First-principles data

- SiO$_2$ (amorphous) with 2.1 × 10¹⁴ OSiMe3/cm² and 2.1 × 10¹⁴ OH/cm², etch step (*O)3Si(OSi(CH3)3) + HF(g) + HF(g) → (*O)3SiF + HF(g) + Si(CH3)3(OH)(g) (HF replacing OSi(CH3)3, with a second HF as the proton's relay), scission of the 1.59 Å bond at the Si with starting Si-O bonds of 1.59, 1.61, 1.65 and 1.65 Å, in-plane cell area 1.45 nm²: transition-state theory on HSE06-D3(BJ)//r²SCAN+rVV10 (remark: r2SCAN+rVV10 missed its lab check on barriers; one patch of a glass that a learned potential made; one site of one small amorphous model; the products lie above the transition state) decadic logarithm of the barrier-crossing rate constant in s⁻¹ from the adsorbed state at 25 °C -4.2, decadic logarithm of the barrier-crossing rate constant in s⁻¹ from the adsorbed state at 250 °C 2.5, decadic logarithm of the barrier-crossing rate constant in s⁻¹ from the adsorbed state at 600 °C 6.1